{"compound": "Al migration along the Σ5 (210)[001] symmetric tilt grain boundary in fcc Rh", "method": "DFT-PBEsol", "remark": "the same calculation in r2SCAN missed its lab check", "energy of the substitutional Al above the most stable state of Al there [eV]": 0.00, "energy of the pair of substitutional Al and a vacancy on Rh sites above the most stable state of Al there [eV]": 1.25, "energy of the Al interstitial or interstitialcy above the most stable state of Al there [eV]": 0.59}